First-principles data

r2SCAN+SOC predicts that Pt3Cd (Cmmm) has a formation energy of -0.21 eV/atom.
PET-OMat-S (machine-learned potential) predicts that CuZn2GaTe4 (I-42m) has a formation energy of -0.38 eV/atom.
BEEF-vdW gives CaSi2Al2 (P4/nmm) a formation energy of -0.15 eV/atom.
MACE-MPA-0 (machine-learned potential) predicts that CaMg2As2O8 (P-3) has a formation energy of -2.26 eV/atom.
DFT (PBEsol) predicts that Ti3Ta3Al2C4 (P-3m1) has a formation energy of -0.75 eV/atom.
SCAN predicts that ScCu5 (F-43m) has a formation energy of -0.19 eV/atom.
DFT (r2SCAN) predicts that Ag2GeSn (P4/mmm) has a formation energy of 0.23 eV/atom.
DFT (LDA) gives CdZn3Se4 (P-43m) a formation energy of -0.55 eV/atom.
RPA@r2SCAN predicts that Li2CuSbS4 (I-4) has a formation energy of -0.84 eV/atom.
DFT (PBEsol) predicts that Ba3BiO (Pm-3m) has a formation energy of -1.59 eV/atom.
r2SCAN+SOC predicts that Pt5AlGa (P4/mmm) has a formation energy of -0.55 eV/atom.
rev-vdW-DF2 gives Cd2Zn3S4Se (Imm2) a formation energy of -0.80 eV/atom.
r2SCAN+D3(BJ)+SOC gives Na2ZnSnS4 (I-42m) a formation energy of -1.01 eV/atom.
PET-OMat-S (machine-learned potential) predicts that Ni4AlGe3 (Im-3m) has a formation energy of -0.20 eV/atom.
DFT (r2SCAN) predicts that Ni4GeSi (P4/mmm) has a formation energy of -0.26 eV/atom.
SevenNet-0 (machine-learned potential) gives Ba2ZnSi (Amm2) a formation energy of -0.41 eV/atom.